Simulation summary

## pristine Ru(0001), reaction HfCp(NMe2)3 → C11H22HfN3* + H* (by C-H scission; HfCp(NMe2)3 = (cyclopentadienyl)tris(dimethylamido)hafnium) at a full inhibitor layer of benzaldehyde (bound by benzaldehyde → C7H5O* + ½ H2; 2.5 per nm²), less one molecule per cell,, A = 1.57 nm² per cell
r²SCAN+rVV10 results
remark: not checked against measurements
reaction energy from the separated reactants to the adsorbed products: -1.06 eV